[rev-vdW-DF2] Si(100)-(2×1), with one H on each dimer atom, band of the bend of CH bonded to two C and Ru (mixed with the C-C stretch of CH bonded to two C and Ru; the 4th highest in wavenumber of 6 such; 2 modes per cell) at the reacting site after the step Si-H* + RuCp2 → Si-Ru(C5H5)* + CpH, 1.2 nm² cell (remark: not checked against measurements; the product may have lower forms): out-of-plane IR intensity per cell = 2.4 km/mol
[rev-vdW-DF2] hydroxylated α-cristobalite SiO2(101) (single silanols, 4.9 OH/nm²), band of the O-H stretch of weakly hydrogen-bonded OH bonded to Si (one mode per cell) at the reacting site before the step O-MoCl4* + N2H4 → O-MoCl3(NHNH2)* + HCl (earlier: MoCl5 binds at O-H and loses Cl as HCl), 1.6 nm² cell (remark: not checked against measurements): out-of-plane IR intensity per cell = 150 km/mol